DFT results

Formula & Functional & Remark & Thermochemical threshold energy at 0 K [eV] \\
\hline
the gas-phase dissociative ionization e⁻ + Se(OH)(OEt) → Se(OH)⁺ + OEt + 2 e⁻ & B2GP-PLYP-D3(BJ)//ωB97X-D3(BJ) & not checked against measurements; a structure keeps a stray imaginary mode & 11.50 \\